Calculated properties

When Mo2NiPt (Pmm2) is calculated with TM, the mean density of states in a window of roughly ±0.2 eV centred on EF is 0.805 states/eV per atom and the average Fermi velocity is 3.310 10⁵ m/s.

When InMg4Pd3 (P4/mmm) (uniaxially strained by +2.4% along [001]) is calculated with rSCAN, the mean density of states in a window of roughly ±0.2 eV centred on EF is 0.311 states/eV per atom.

When anti-ThCr2Si2-type BiGd2O2 (+4.5% [001]/[100] shear strain) is calculated with GGA-PBEsol, the mean density of states in a window of roughly ±0.2 eV centred on EF is 0.140 states/eV per atom, the spin polarisation near the Fermi level is -10.77 %, the maximum site-projected spin moment is 6.829 μB, the total energy per atom referenced to zero strain is 3.315 meV atom⁻¹ and the shear stress σs is 1.167 GPa.

We ran MS-PBEl on Al4As3N2Sb (I-4m2) (remark: doubtful) and found that its mean density of states in a window of roughly ±0.2 eV centred on EF is 0.317 states/eV per atom.

When Ru3Co3Pt2Ni2 (P4mm) is calculated with r²SCAN, the mean density of states in a window of roughly ±0.2 eV centred on EF is 1.145 states/eV per atom, the spin polarisation near the Fermi level is -22.22 % and the maximum site-projected spin moment is 1.777 μB.

When As3Cd2Hg2K (R-3m) is calculated with GGA-PBEsol, the mean density of states in a window of roughly ±0.2 eV centred on EF is 0.061 states/eV per atom.

When C5NbSi3Ta (P3m1) is calculated with GGA-PBEsol, the mean density of states in a window of roughly ±0.2 eV centred on EF is 0.384 states/eV per atom.

When Ag2CuSn (Fm-3m) (at 4 GPa) is calculated with optB88-vdW, the mean density of states in a window of roughly ±0.2 eV centred on EF is 0.219 states/eV per atom and the average Fermi velocity is 11.71 10⁵ m/s.

We ran DFT-LDA on Sn4FeAl2O (P-3m1) and found that its mean density of states in a window of roughly ±0.2 eV centred on EF is 0.649 states/eV per atom, its spin polarisation near the Fermi level is -20.38 % and its maximum site-projected spin moment is 1.846 μB.

When LaHg2Cd (Fm-3m) (on the lattice of LaHg2Tl) is calculated with GGA-PBEsol (remark: doubtful), the mean density of states in a window of roughly ±0.2 eV centred on EF is 0.414 states/eV per atom and the average Fermi velocity is 8.921 10⁵ m/s.

When BeNi2Si (P4/mmm) is calculated with GGA-PBEsol, the mean density of states in a window of roughly ±0.2 eV centred on EF is 0.439 states/eV per atom, the average Fermi velocity is 6.278 10⁵ m/s, the GH is 65.55 GPa, the aggregate Young's modulus Y (VRH) is 177.7 GPa, the elastic tensor component C11 is 226.7 GPa and the elastic tensor component C12 is 201.8 GPa.

When Pd7Sn3 (C2/m) ((001) biaxial strain, ε = +1%) is calculated with optB86b-vdW, the mean density of states in a window of roughly ±0.2 eV centred on EF is 0.425 states/eV per atom.

We ran PBEsol+D3 on Ga2SSe2 (P-3m1) and found that its mean density of states in a window of roughly ±0.2 eV centred on EF is 0.305 states/eV per atom.

We ran mBEEF on CoCu2 (P-3m1) ((0001) biaxial strain, ε = +1.5%) (remark: doubtful: the run may have ended in a false, metastable or unconverged electronic or spin state) and found that its mean density of states in a window of roughly ±0.2 eV centred on EF is 0.647 states/eV per atom, its average Fermi velocity is 4.328 10⁵ m/s, its spin polarisation near the Fermi level is -54.75 % and its maximum site-projected spin moment is 1.758 μB.

We ran vdW-DF-cx on AlCaCo2Y (Imm2) and found that its mean density of states in a window of roughly ±0.2 eV centred on EF is 0.771 states/eV per atom.

When CdGa3 (Cmmm) (uniaxially strained by -1% along [010]) is calculated with r²SCAN, the mean density of states in a window of roughly ±0.2 eV centred on EF is 0.336 states/eV per atom and the uniaxial normal stress (compression negative) is -0.518 GPa.

We ran GGA-PBEsol on Ir5Ni3 (I-4m2) (-0.8% biaxial strain in the (001) plane) and found that its mean density of states in a window of roughly ±0.2 eV centred on EF is 1.554 states/eV per atom, its total energy per atom referenced to zero strain is 2.313 meV atom⁻¹ and its ⟨σ∥⟩ (tension positive) is -3.892 GPa.

We ran GGA-PBEsol on ordered InP0.4Sb0.6 (Immm) (+2.25% [100]/[001] shear strain) and found that its mean density of states in a window of roughly ±0.2 eV centred on EF is 0.512 states/eV per atom, its total energy per atom referenced to zero strain is 1.423 meV atom⁻¹ and its shear stress σs is 0.800 GPa.

We ran TM on Ni2PtSe3Te3 (R3) and found that its mean density of states in a window of roughly ±0.2 eV centred on EF is 0.438 states/eV per atom.

We ran GGA-PBEsol on CdTiPt6 (P4/mmm) and found that its mean density of states in a window of roughly ±0.2 eV centred on EF is 0.698 states/eV per atom.

We ran DFT-LDA on a sheet of VOCl and found that its mean density of states in a window of roughly ±0.2 eV centred on EF is 1.004 states/eV per atom, its spin polarisation near the Fermi level is 100 % and its maximum site-projected spin moment is 1.665 μB.

We ran HSE on FeNiPt2 (P4/mmm) and found that its mean density of states in a window of roughly ±0.2 eV centred on EF is 0.260 states/eV per atom, its spin polarisation near the Fermi level is -38.54 % and its maximum site-projected spin moment is 3.736 μB.

We ran r²SCAN on Al3Cu2HfNiSc2 (Amm2) and found that its mean density of states in a window of roughly ±0.2 eV centred on EF is 0.524 states/eV per atom.

When PbPd5Re (P4/mmm) is calculated with v2-sregTM, the mean density of states in a window of roughly ±0.2 eV centred on EF is 0.967 states/eV per atom.

We ran GGA-PBEsol on CrPTi (P-62m) and found that its mean density of states in a window of roughly ±0.2 eV centred on EF is 0.540 states/eV per atom.

When CoIr2Y2 (Immm) is calculated with PBEsol+SOC, the mean density of states in a window of roughly ±0.2 eV centred on EF is 1.040 states/eV per atom, the maximum site-projected spin moment is 1.140 μB and the maximum absolute local orbital moment is 0.114 μB.

When Ag4Au3Sr2 (Fmmm) (uniaxially strained by -0.75% along [001]) is calculated with r2SCAN+SOC, the mean density of states in a window of roughly ±0.2 eV centred on EF is 0.338 states/eV per atom.

We ran r2SCAN+SOC on YC (P-6m2) and found that its mean density of states in a window of roughly ±0.2 eV centred on EF is 0.852 states/eV per atom, its average Fermi velocity is 3.914 10⁵ m/s and its total-energy difference E − E_Cmcm is 346.2 meV atom⁻¹.

We ran mBEEF on GaMg4PbPt2 (P-6m2) and found that its mean density of states in a window of roughly ±0.2 eV centred on EF is 0.199 states/eV per atom.

When Hf2ReS3Se3 (Cm) ((001) biaxial strain, ε = +1%) is calculated with HISS, the mean density of states in a window of roughly ±0.2 eV centred on EF is 0.101 states/eV per atom.

When S5TeW2Zr (P3m1) is calculated with rVV10, the mean density of states in a window of roughly ±0.2 eV centred on EF is 0.248 states/eV per atom, the GH is 26.45 GPa, the aggregate Young's modulus Y (VRH) is 67.69 GPa, the elastic tensor component C11 is 160.2 GPa, the elastic tensor component C12 is 57.55 GPa and the elastic tensor component C13 is 13.93 GPa.

We ran WC on B4Mo3Pt (Pmmm) (uniaxially strained by +1% along [100]) and found that its mean density of states in a window of roughly ±0.2 eV centred on EF is 0.488 states/eV per atom.